DFT results

Task: estimate the r²SCAN result for LaY2Pt9 in R-3m.
Answer: interband ε2 (0.5 eV) 75, interband ε2 (0.75 eV) 57, interband ε2 (1 eV) 42, interband ε2 (1.25 eV) 42, interband ε2 (1.5 eV) 34 and interband ε2 (2 eV) 27

Q: What does r2SCAN+rVV10 give for Ba6S5F in C2/m?
A: The interband ε2 (0.5 eV) is 1.1, the interband ε2 (0.75 eV) is 0.35, the interband ε2 (1 eV) is 0.19, the interband ε2 (1.25 eV) is 0.14, the interband ε2 (1.5 eV) is 0.13 and the interband ε2 (2 eV) is 0.09.

Q: What does r²SCAN give for Ti3MoAl in Cmcm?
A: The interband ε2 (3 eV) is 20 and the interband ε2 (5 eV) is 8.3.

Q: What does r²SCAN give for orthorhombic ruthenium dinitride in Pnnm?
A: The interband ε2 (3 eV) is 12 and the interband ε2 (5 eV) is 11.

Task: estimate the r2SCAN+rVV10 result for monoclinic AuTeSe₄ in C2/m.
Answer: interband ε2 (3 eV) 15 and interband ε2 (5 eV) 5.9

Task: estimate the r²SCAN result for tetragonal FeRuSi₂ in P4/mmm.
Answer: interband ε2 (0.5 eV) 48, interband ε2 (0.75 eV) 29, interband ε2 (1 eV) 19, interband ε2 (1.25 eV) 13, interband ε2 (1.5 eV) 11 and interband ε2 (2 eV) 13

Q: What does r2SCAN+rVV10 give for monoclinic BaAsN in C2/m?
A: The interband ε2 (0.5 eV) is 4.2, the interband ε2 (0.75 eV) is 1.8, the interband ε2 (1 eV) is 1.4, the interband ε2 (1.25 eV) is 4.5, the interband ε2 (1.5 eV) is 9.0 and the interband ε2 (2 eV) is 3.1.

Q: What does r2SCAN+rVV10 give for orthorhombic LaY₂Te₃ in Immm?
A: The interband ε2 (0.5 eV) is 52, the interband ε2 (0.75 eV) is 12, the interband ε2 (1 eV) is 5.7, the interband ε2 (1.25 eV) is 3.6, the interband ε2 (1.5 eV) is 3.5 and the interband ε2 (2 eV) is 3.2.

Task: estimate the r²SCAN result for Ca3Mg2Ag7 in R-3m.
Answer: interband ε2 (3 eV) 1.7 and interband ε2 (5 eV) 4.5

Q: What does r²SCAN give for Ca3Al4Si6 in P-3m1?
A: The interband ε2 (0.5 eV) is 4.3, the interband ε2 (0.75 eV) is 4.8, the interband ε2 (1 eV) is 8.1, the interband ε2 (1.25 eV) is 6.3, the interband ε2 (1.5 eV) is 6.8 and the interband ε2 (2 eV) is 11.

Q: What does r²SCAN give for tetragonal Sc₄ZnIn₃ in P4/mmm?
A: The interband ε2 (0.5 eV) is 35, the interband ε2 (0.75 eV) is 36, the interband ε2 (1 eV) is 30, the interband ε2 (1.25 eV) is 28, the interband ε2 (1.5 eV) is 26 and the interband ε2 (2 eV) is 19.

Q: What does r2SCAN+rVV10 give for Hg2Tl6Te3 in P-1?
A: The interband ε2 (0.5 eV) is 1.2, the interband ε2 (0.75 eV) is 1.9, the interband ε2 (1 eV) is 16, the interband ε2 (1.25 eV) is 26, the interband ε2 (1.5 eV) is 25 and the interband ε2 (2 eV) is 28.

Task: estimate the r²SCAN result for LaAu2AlSn in P4/nmm.
Answer: interband ε2 (3 eV) 12 and interband ε2 (5 eV) 7.0

Q: What does r²SCAN give for orthorhombic pentacopper silicide in Amm2?
A: The interband ε2 (3 eV) is 8.8 and the interband ε2 (5 eV) is 6.5.

Task: estimate the r²SCAN result for orthorhombic ZrNb₂Sb in Cmcm.
Answer: interband ε2 (3 eV) 18 and interband ε2 (5 eV) 12

Q: What does r²SCAN give for monoclinic Ca₄PdCu in C2/c?
A: The interband ε2 (3 eV) is 3.6 and the interband ε2 (5 eV) is 3.1.

Task: estimate the r²SCAN result for tetragonal CaIr₂GaAs in P4/nmm.
Answer: interband ε2 (3 eV) 11 and interband ε2 (5 eV) 6.2

Task: estimate the r²SCAN result for orthorhombic La₃Mg₂Au₃Al in Amm2.
Answer: interband ε2 (0.5 eV) 66, interband ε2 (0.75 eV) 46, interband ε2 (1 eV) 33, interband ε2 (1.25 eV) 30, interband ε2 (1.5 eV) 25 and interband ε2 (2 eV) 20

Q: What does r²SCAN give for orthorhombic Ru₅Al₆Ge in Immm?
A: The interband ε2 (0.5 eV) is 23, the interband ε2 (0.75 eV) is 26, the interband ε2 (1 eV) is 25, the interband ε2 (1.25 eV) is 27, the interband ε2 (1.5 eV) is 26 and the interband ε2 (2 eV) is 22.

Q: What does r²SCAN give for ZrNbB4 in P6/mmm?
A: The interband ε2 (0.5 eV) is 25, the interband ε2 (0.75 eV) is 29, the interband ε2 (1 eV) is 35, the interband ε2 (1.25 eV) is 23, the interband ε2 (1.5 eV) is 20 and the interband ε2 (2 eV) is 14.

Task: estimate the r²SCAN result for tetragonal Sc₂RuAl in P4/mmm.
Answer: interband ε2 (0.5 eV) 17, interband ε2 (0.75 eV) 17, interband ε2 (1 eV) 17, interband ε2 (1.25 eV) 18, interband ε2 (1.5 eV) 16 and interband ε2 (2 eV) 25

Task: estimate the r²SCAN result for monoclinic Ca₃Mg₇Ag₄ in C2/m.
Answer: interband ε2 (0.5 eV) 131, interband ε2 (0.75 eV) 72, interband ε2 (1 eV) 37, interband ε2 (1.25 eV) 19, interband ε2 (1.5 eV) 13 and interband ε2 (2 eV) 6.0

Q: What does r²SCAN give for cubic AmPd₂ in Fd3̄m?
A: The interband ε2 (3 eV) is 13 and the interband ε2 (5 eV) is 6.8.

Q: What does r²SCAN give for Nb14MoRh in P4/mmm?
A: The interband ε2 (0.5 eV) is 81, the interband ε2 (0.75 eV) is 44, the interband ε2 (1 eV) is 32, the interband ε2 (1.25 eV) is 35, the interband ε2 (1.5 eV) is 31 and the interband ε2 (2 eV) is 27.

Task: estimate the r²SCAN result for orthorhombic Ca₃Mg₈Zn₃ in Immm.
Answer: interband ε2 (3 eV) 5.3 and interband ε2 (5 eV) 2.3

Q: What does r²SCAN give for monoclinic PdAg₂Zn₄ in P2/m?
A: The interband ε2 (0.5 eV) is 102, the interband ε2 (0.75 eV) is 65, the interband ε2 (1 eV) is 37, the interband ε2 (1.25 eV) is 23, the interband ε2 (1.5 eV) is 16 and the interband ε2 (2 eV) is 11.

Task: estimate the r²SCAN result for TiNbPd14 in P4/mmm.
Answer: interband ε2 (0.5 eV) 72, interband ε2 (0.75 eV) 47, interband ε2 (1 eV) 34, interband ε2 (1.25 eV) 32, interband ε2 (1.5 eV) 53 and interband ε2 (2 eV) 34

Task: estimate the r²SCAN result for CaAg4Au in F-43m.
Answer: interband ε2 (3 eV) 4.6 and interband ε2 (5 eV) 2.9

Task: estimate the r²SCAN result for tetragonal La₄ScGa₅ in P4/mmm.
Answer: interband ε2 (0.5 eV) 49, interband ε2 (0.75 eV) 49, interband ε2 (1 eV) 42, interband ε2 (1.25 eV) 34, interband ε2 (1.5 eV) 32 and interband ε2 (2 eV) 26

Q: What does r²SCAN give for tetragonal Mg₅Pt₄Ag in P4/mmm?
A: The interband ε2 (0.5 eV) is 78, the interband ε2 (0.75 eV) is 35, the interband ε2 (1 eV) is 25, the interband ε2 (1.25 eV) is 19, the interband ε2 (1.5 eV) is 18 and the interband ε2 (2 eV) is 14.

Task: estimate the r²SCAN result for tetragonal Zr₂ZnGa in P4/mmm.
Answer: interband ε2 (3 eV) 16 and interband ε2 (5 eV) 8.6

Q: What does r2SCAN+rVV10 give for monoclinic Pd₃IrTe₈ in C2/m?
A: The interband ε2 (3 eV) is 9.6 and the interband ε2 (5 eV) is 4.5.